Computed values

r2SCAN+rVV10 run on amorphous SiO2 with 4.1 OH per nm², etch step (*O)2SiF2 + HF(g) → (*O)SiF3 + *OH (HF breaking the Si-O back bond, with a neighbouring group of the surface as the proton's relay), at a site where one Si atom starts bonded to F at 1.58, F at 1.58, O at 1.59, O at 1.61 Å, 1.45 nm² cell (remark: one patch of a glass that a learned potential made; one site of one small amorphous model; the surface is metastable, as it has a lower form) finished: product-state length of the new Si-F bond = 1.57 Å, length of the new O-H bond in the product (shorter of two) = 0.96 Å, length of the new O-H bond in the product (longer of two) = 0.96 Å
r2SCAN+rVV10 run on Si(110) with a monolayer of F (one on each outermost Si atom), etch step (*Si)(*SiF)SiF2 + F(g) → (*SiF)SiF3 + *Si• (F• breaking the Si-Si back bond; once the site has reacted with 1 F2), simulation cell of 1.25 nm² finished: final-state length of the newly formed Si–F bond = 1.57 Å